| formula | case | theory | Ru-Cl distance (bond that the reaction breaks) [Å] | Ru-Cl Mayer bond order (bond that the reaction breaks) | H-N distance (bond that the reaction breaks) [Å] | H-N Mayer bond order (bond that the reaction breaks) | Ru-N distance (bond that the reaction forms) [Å] | Ru-N Mayer bond order (bond that the reaction forms) |
|---|---|---|---|---|---|---|---|---|
| Ru(NH2)2Cl2···NH3 precursor complex on the gas-phase protolysis pathway to Ru(NH2)3Cl + HCl | singlet | ωB97X-D3(BJ) | 2.35 | 0.81 | 1.02 | 0.95 | 2.08 | 0.55 |